interstitial H at the Σ5 (310)[001] symmetric tilt grain boundary in rock-salt TiN, Γ = 1/0.57 atoms/nm²; RPBE (remark: not checked against measurements); E<sub>seg</sub> at the most stable site, relative to a bulk TiN interstitial site (negative = bound): -2.32 eV